Simulation summary

Formula, Symmetry, Theory, Remark, Formation energy from the elements [eV atom⁻¹], experimental value
Au1 Ti1 Zn2, #216, rev-vdW-DF2, doubtful: it includes the strain energy of another functional's geometry, -0.29, -
Fe9Al8In4, P1, DFT-r2SCAN, -, -0.09, -
Ca2SnO4, Pbam, DFT (LDA), doubtful: it includes the strain energy of another functional's geometry, -2.94, -
RbHS, Cmcm, r2SCAN+D4, doubtful: it includes the strain energy of another functional's geometry, -0.94, RbHS (R-3m): formation enthalpy -62.4 kcal/mol (298 K)
Ag1 Au2 Mg3 Pt2, #166, DFT-r2SCAN, -, -0.39, -
BiSb5Te8, Immm, DFT-r2SCAN, -, -0.09, -
Br6 Co1 Cs2 Sc1, #164, DFT-PBEsol, -, -1.59, -
Cl1 F1 H4 K6, #12, DFT (LDA), doubtful: it includes the strain energy of another functional's geometry, -1.01, -
Cs1 F6 Rb2 Sc1, #225, DFT-r2SCAN, -, -3.47, -
Br5 I1 In2 K2, #1, PET-OMAD-S+D3(BJ) (machine-learned potential), doubtful: it relaxed to a cell whose proportions differ from the given one's by over 8%, -1.33, -
As1 Cu1 K1 Rb1, #40, PET-OMat-S (machine-learned potential), -, -0.32, -
Al1 In1 S4 Sc8 Se2, #12, DFT-HSE06, -, -1.49, -
Nb1 Se1 Sn2 Te7 Zr1, #6, r2SCAN+D3(BJ), -, -0.49, -
Sc6Ga2O, Fm-3m, SevenNet-0 (machine-learned potential), -, -1.03, -
YLF (LiYF₄), #88, DFT (LDA), doubtful: it includes the strain energy of another functional's geometry, -4.01, -
Zr4Ta2NbVGe4, C2/m, DFT (LDA), doubtful: it includes the strain energy of another functional's geometry, -0.71, -
La6Co2Pd, P-31m, PET-OMat-S (machine-learned potential), -, -0.22, -
Ba1 O7 Si2 Zn2, #63, PBEsol+D3(BJ), doubtful: it includes the strain energy of another functional's geometry, -2.47, -
Au1 Mg1 O2, #65, revTPSS, doubtful: it includes the strain energy of another functional's geometry, -1.34, -
diniobium carbide (Nb₂C), #164, DFT-PBEsol, -, -0.55, Nb2C (hexagonal): formation enthalpy -186.2 kJ/mol (298 K)
Ga5 Zn3, #166, DFT (LDA), -, 0.07, -
Cu1 Mn2 Ti6 V6, #69, DFT-HSE06, doubtful: it includes the strain energy of another functional's geometry, 0.14, -
ScFe4Ga4Al4, I4/mmm, DFT-PBEsol, -, -0.40, -
Co4PtAl5, P4/mmm, DFT-PBEsol, -, -0.68, -